Simulation summary

r2SCAN+rVV10 with HSE06 band edges gives the Ni (110)/CsCl (110) interface (remark: this method failed a lab check: a barrier's change between two metals on one substrate) a Schottky barrier to the conduction band of 1.83 eV and a Schottky barrier to the valence band of 4.76 eV. r2SCAN+rVV10 with HSE06 band edges gives the TiSi (001)/SrZnO<sub>2</sub> (100) interface (remark: this method failed a lab check: a barrier's change between two metals on one substrate) a Schottky barrier to the conduction band of 0.929 eV and a Schottky barrier to the valence band of 2.93 eV. r2SCAN with hybrid band edges predicts that the AlNdO<sub>3</sub>/GaN heterojunction (remark: a learned potential made the glass; this method failed a lab check: barrier for electrons; 4f levels left out) has an electron barrier height of 2.08 eV. r2SCAN+rVV10 with HSE06 band edges predicts that the WTe<sub>2</sub> (001)/AlSb (110) interface (remark: this method failed a lab check: a barrier's change between two metals on one substrate) has a Schottky barrier to the conduction band of 1.20 eV and a Schottky barrier to the valence band of 0.353 eV. r2SCAN+rVV10 with HSE06 band edges gives C2/m Ni3Sn4(100) on R-3m NaRhO2(0001) (remark: this method failed a lab check: a barrier's change between two metals on one substrate) a Schottky barrier to the conduction band of 1.82 eV and a Schottky barrier to the valence band of 1.42 eV. r2SCAN+rVV10 with HSE06 band edges predicts that the TaMoN (001)/tetragonal ZrO<sub>2</sub> (001) interface (remark: this method failed a lab check: a barrier's change between two metals on one substrate) has a Schottky barrier to the conduction band of 0.669 eV and a Schottky barrier to the valence band of 5.02 eV. r2SCAN+rVV10 with HSE06 band edges gives the CuAl<sub>2</sub> (101)/MoSe<sub>2</sub> (0001) interface (remark: this method failed a lab check: a barrier's change between two metals on one substrate) a Schottky barrier to the conduction band of 0.531 eV and a Schottky barrier to the valence band of 0.870 eV. r2SCAN+rVV10 with HSE06 band edges predicts that Pb (001)/B<sub>2</sub>O<sub>3</sub> (01−11) has a Schottky barrier to the conduction band of 2.77 eV. r2SCAN+rVV10 with HSE06 band edges gives the Cu (111)/AcCl<sub>3</sub> (10-10) interface (remark: this method failed a lab check: a barrier's change between two metals on one substrate) a Schottky barrier to the conduction band of 2.10 eV and a Schottky barrier to the valence band of 4.17 eV. r2SCAN+rVV10 with HSE06 band edges predicts that the Pt (100)/Ba<sub>3</sub>P<sub>4</sub> (010) interface (remark: this method failed a lab check: a barrier's change between two metals on one substrate) has a Schottky barrier to the conduction band of 0.644 eV and a Schottky barrier to the valence band of 0.426 eV. r2SCAN with HSE06 band edges predicts that LaSi deposited on Ga<sub>2</sub>AsSb (110) (remark: this method failed a lab check: a barrier's change between two contacts on one III–V crystal; this method failed a lab check: a barrier's change between two nitrides or other such compounds on Si or Ge) has a Schottky barrier to the conduction band of -0.0728 eV and a Schottky barrier to the valence band of 0.484 eV. r2SCAN+rVV10 with HSE06 band edges gives the TiN (100)/RbYS<sub>2</sub> (10-14) interface (remark: this method failed a lab check: a barrier's change between two metals on one substrate) a Schottky barrier to the conduction band of 0.515 eV and a Schottky barrier to the valence band of 2.71 eV. r2SCAN+rVV10 with HSE06 band edges gives Ag (111)/HfGeO<sub>4</sub> (001) a Schottky barrier to the conduction band of 1.60 eV. r2SCAN with HSE06 band edges predicts that TiSi2 on SiGe(001) has a Schottky barrier to the conduction band of 0.595 eV and a Schottky barrier to the valence band of 0.439 eV. r2SCAN+rVV10 with HSE06 band edges predicts that P63/mmc NbSe2(0001) on Pn-3m Cu2O(111) (remark: this method failed a lab check: a barrier's change between two metals on one substrate) has a Schottky barrier to the conduction band of 1.12 eV and a Schottky barrier to the valence band of 0.833 eV. r2SCAN+rVV10 with HSE06 band edges predicts that the NbGe<sub>2</sub> (0001)/Mg<sub>4</sub>Ta<sub>2</sub>O<sub>9</sub> (0001) interface (remark: this method failed a lab check: a barrier's change between two metals on one substrate) has a Schottky barrier to the conduction band of 2.06 eV and a Schottky barrier to the valence band of 3.82 eV.